## Ra4Bi2O (radium bismuth oxide) (I4/mmm, No. 139)
HSE06 results
calculated Eg (direct): 1.07 eV
crystallographic density Dx: 7.79 g cm⁻³

## CoMn2F6 (P-1)
r2SCAN+U results
maximum local moment m_max: 4.23 μB
μ0M: 0.72 T
energy change from FM to the most stable non-FM ordering: -18 meV per magnetic atom

## Ba2Cr3RuAs4 (barium chromium ruthenium arsenide) (C2/m, No. 12)
r2SCAN results
formation energy per atom: -0.7 eV per atom

## WSe3Br6 (R-3, No. 148)
r2SCAN+rVV10 results
magnetization M: 0.0 μ_B/atom

## Cs2KZn3As3 (P-6m2)
r2SCAN+rVV10 results
crystallographic density Dx: 4.69 g cm⁻³
ΔE vs. competing phases: 4 meV atom⁻¹
cohesive energy Ec: 2.43 eV per atom

## Zr3V5N4 (zirconium vanadium nitride) (Pmm2, No. 25)
PBE results
maximum local moment m_max: 0.80 μB
μ0M: 0.00 T
magnitude of the spin polarization at the Fermi level: 0.0 %
energy change from FM to the most stable non-FM ordering: -27 meV per magnetic atom

## ZrPd2 intermetallic (I4/mmm, No. 139)
r2SCAN results
K0: 162 GPa

## MnAu intermetallic (P4/mmm, No. 123)
PBE results
volume: 16 Å3/atom

## BaRh2Si2 (barium rhodium silicide) (I4/mmm, No. 139)
r2SCAN results
formation energy per atom: -0.9 eV per atom

## Li2Be3GeN4 (C2/m, No. 12)
r2SCAN results
volume: 9 Å3/atom

## Cu3SbI6 (P31m, No. 157)
r2SCAN+rVV10 results
formation energy per atom: -0.2 eV per atom

## CaV2B6 (calcium vanadium boride) (P6/mmm, No. 191)
PBE results
K0: 209 GPa